Simulation summary

formula & symmetry & method & shortest distance from Y to its first shell of neighbours [Å] & longest distance from Y to its first shell of neighbours [Å] \\
\hline
In$_4$Y$_2$O$_9$ & Cm & r2SCAN & 2.170 & 2.527 \\